First-principles data

| crystal | system | method | remark | result |
|---|---|---|---|---|
| gaseous Ta(NtBu)Br3 | name: tribromo(tert-butylimido)tantalum | r²SCAN-D4//ωB97X-D3(BJ) | not checked against measurements | vertical ionization energy 8.96 eV; adiabatic ionization energy 8.62 eV; vertical electron affinity 0.91 eV; adiabatic electron affinity 1.26 eV; anion vertical detachment energy 1.70 eV |
| gaseous Mo(PH3) | name: (phosphine)molybdenum | ωB97M-V//ωB97X-D3(BJ) | not checked against measurements; a species has a lower, rearranged form | vertical ionization energy 5.51 eV; adiabatic ionization energy 5.48 eV; vertical electron affinity 0.38 eV |